Calculated properties

Calculations on interstitial O next to C on the N site (O_{i}–C_{N}) in β-Si3N4 [P63/m] (charge 0, spin 1/2, on the N site with 3 Si at a mean 1.74 Å, about Cs symmetry, nucleus: N with 3 Si at 1.73 to 1.75 Å, 3.38 Å from the atom with the most spin, mean of 2 alike) with HSE06 hybrid DFT yield a net p-electron spin within the atom's projector augmented-wave sphere of 0.011 electrons. With HSE06 hybrid DFT, we obtain for a vacancy of O in HfO2 [Pca21] (charge +1, spin 1/2, on the O site with 3 Hf at a mean 2.10 Å, about C1 symmetry, nucleus: O with 3 Hf at 2.01 to 2.19 Å, 3.73 Å from the atom with the most spin) (remark: the electron may be partly the host's own) a net p-electron spin within the atom's projector augmented-wave sphere of 0.009 electrons. With HSE06 hybrid DFT, we obtain for P on the Si site next to F on the O site (PSi–FO) in low quartz (SiO2) (charge +1, spin 1/2, about C1 symmetry, nucleus: O with 1 P at 1.53 Å and 1 Si at 1.68 Å, 1.53 Å from the atom with the most spin) (remark: this charge is never the stable one) a net p-electron spin within the atom's projector augmented-wave sphere of 0.083 electrons. With HSE06 hybrid DFT, we obtain for N on the O site next to C on the O site (NO–CO) in α-Al2O3 [R-3c] (charge +1, spin 1, about C1 symmetry, nucleus: O with 4 Al at 1.84 to 2.00 Å, 2.74 Å from the atom with the most spin) (remark: the ground state is unsure) a net p-electron spin within the atom's projector augmented-wave sphere of 0.026 electrons.